First-principles data

At the r2SCAN+rVV10 level, YCCl in C2/m, no. 12 shows a K0 of 36 GPa. According to spin-polarised G0W0 from r2SCAN (with PBEsol+U's spin-orbit coupling added), Sr2CeMnO6 in P21/c, no. 14 (start: r²SCAN) has a G0W0 quasiparticle band gap including spin-orbit coupling (r2SCAN starting point) of 3.69 eV, an exchange splitting of the conduction band edge from G0W0 on top of r2SCAN including spin-orbit coupling of 0.00 eV and an energy of the lowest unoccupied d level above the conduction band minimum (G0W0 on r2SCAN, with SOC) of 0.00 eV. At the r²SCAN level, La28IrPd11 in Cm, no. 8 shows a calculated Eg of 0.00 eV. At the r2SCAN+rVV10 level, Ni6SnTeSe in I4mm, no. 107 (remark: the magnetic order is undecided) shows a magnetization M of 0.03 Bohr magnetons per atom. At the G0W0 with spin-orbit coupling level, BiSeCl in Pnma, no. 62 shows a calculated Eg of 2.21 eV. According to r2SCAN+D4, Hf2SiAsTe2 in P-4m2 has a magnetization M of 0.00 Bohr magnetons per atom. According to r²SCAN, TaNb2C2 in Immm, no. 71 has a magnetization M of 0.00 Bohr magnetons per atom. According to r²SCAN, the (310) surface of Ba3TlN in C2/m has a work function Φ of 2.65 eV. At the r²SCAN level, a (11-20)-oriented Nb2FeCo3 surface in P63/mmc, no. 194 shows a specific surface energy of 2.65 J/m^2. At the r2SCAN+rVV10 level, CaSn4Te5 in I4/mmm shows a minimum anti-site pair energy of 0.30 eV. According to HSE06, Ca48TiGe7O64 in Fm-3m, no. 225 has a calculated Eg of 4.52 eV. According to r²SCAN, Cu16Ga15RuSe24S8 in P1 has a density of 5.36 g/cm3, an energy relative to competing phases of 30 meV per atom, an E_coh per atom of 3.62 eV per atom and a total DOS at the Fermi energy of 0.00 per eV per atom. At the r2SCAN+U level, MnFeSiO4 in Pnma, no. 62 shows a V/N of 11.3 Å3/atom. At the derived from HSE06, and from the study of self-trapping (r2SCAN, with the carrier's self-interaction removed), with any spin-orbit correction level, Hf7ZrO16 in P-1 shows a calculated separation of the self-trapped hole level from the CBM (any SOC correction included in the gap) of 4.23 eV. Experiment gives Zr2Al3C4 (P63mc) a density of 4.73 g/cm³ (ceramic). At the r²SCAN level, Zr2Al3C4 in P63/mmc, no. 194 shows a density of 4.79 g/cm3, an energy relative to competing phases of -8 meV per atom, an E_coh per atom of 6.45 eV per atom and a total DOS at the Fermi energy of 0.10 per eV per atom. At the r²SCAN level, a (100)-oriented antiperovskite Co3InN surface (remark: on the CoIn side of (100), N next to Co and In, H to Co) shows a DFT-r2SCAN reaction barrier for NH3 dissociation from the adsorbed molecular precursor of 1.35 eV, an Ea(NH3(g) dissociative adsorption, r2SCAN) of 0.64 eV and a r2SCAN transition-state energy for NH3 dissociation of 0.637 eV.